First-principles data

According to ωB97X-D3(BJ), the gas-phase oxidative addition Rh(Me-amd)(CO)2 + CH3CH2I → Rh(Me-amd)(C2H5)I(CO)2 (Me-amd: N,N'-dimethylacetamidinate) (remark: a species has a lower, rearranged form; the path may end in a higher isomer of the product) has a Rh Hirshfeld charge (product) of 0.40 e.
According to ωB97X-D3(BJ), the oxidative addition Rh(acac)(g) + SiHCl3(g) → RhH(SiCl3)(acac)(g) (acac: acetylacetonate) (remark: the bond is only partly broken in the product) has a Rh Hirshfeld charge (product) of 0.21 e.
According to ωB97X-D3(BJ), the gas-phase oxidative addition RhH(PF3)3 + Si2H6 → RhH(SiH3)2(PF3)3 has a Rh Hirshfeld charge (product) of 0.01 e.
According to ωB97X-D3(BJ), the gas-phase oxidative addition RhCl(CO) + HBr → RhHBrCl(CO) has a Rh Hirshfeld charge (product) of 0.42 e.